{"formula": "BiSbTe₃", "sg": "P2/m", "case": "Hf atom occupying a Bi lattice site", "xc": "HSE06", "remark": "further charges may be stable", "E(1+/0) - E_VBM [eV]": 0.64, "E_CBM - E(1+/0) [eV]": 0.00}
{"formula": "ordered Mg₀.₂₅Cd₀.₂₅Zn₀.₅Se", "sg": "I4̄2m", "case": "interstitial H", "xc": "r2SCAN+rVV10 with HSE06 band edges", "E(1+/1−) - E_VBM [eV]": 1.62, "E_CBM - E(1+/1−) [eV]": 0.81}
{"formula": "zinc tantalate", "sg": "Pbcn", "case": "W atom occupying a Ta lattice site, site 4c at 0 0.44 0.25", "xc": "HSE06", "remark": "further charges may be stable", "E(1+/0) - E_VBM [eV]": 3.70, "E_CBM - E(1+/0) [eV]": 0.95}
{"formula": "zinkosite (zinc sulfate)", "case": "O vacancy, site 8d at 0.12 0.07 0.33", "xc": "r2SCAN with HSE06 band edges", "remark": "further charges may be stable; By its imaginary polar vibration the perfect crystal would distort at 0 K, and these numbers are for the undistorted form", "E(2+/0) - E_VBM [eV]": 2.08, "E_CBM - E(2+/0) [eV]": 4.16}
{"formula": "Cs₃H₅Zn", "sg": "I4/mcm", "case": "Mg atom occupying a Zn lattice site", "xc": "r2SCAN with HSE06 band edges", "E(2+/0) - E_VBM [eV]": 0.76, "E_CBM - E(2+/0) [eV]": 2.95}
{"formula": "lithium hexathiohypodiphosphate", "sg": "P3̄m1", "case": "Br atom occupying a S lattice site, site 6i at 0.23 0.77 0.24", "xc": "DD-RSH-CAM", "E(1+/0) - E_VBM [eV]": 2.39, "E_CBM - E(1+/0) [eV]": 2.03, "E(0/1−) - E_VBM [eV]": 2.63, "E_CBM - E(0/1−) [eV]": 1.80}
{"formula": "In₃S₆Y", "sg": "P2₁/m", "case": "Tb atom occupying an Y lattice site", "xc": "HSE06", "remark": "4f levels left out", "E(2+/0) - E_VBM [eV]": 0.54, "E_CBM - E(2+/0) [eV]": 1.43}
{"formula": "copper aluminum ditelluride", "sg": "I4̄2d", "case": "vanadium atom occupying a Cu lattice site", "xc": "r2SCAN+rVV10 with HSE06 band edges", "E(2+/1+) - E_VBM [eV]": 0.11, "E_CBM - E(2+/1+) [eV]": 2.15, "E(1+/0) - E_VBM [eV]": 1.23, "E_CBM - E(1+/0) [eV]": 1.03, "E(0/1−) - E_VBM [eV]": 1.97, "E_CBM - E(0/1−) [eV]": 0.30}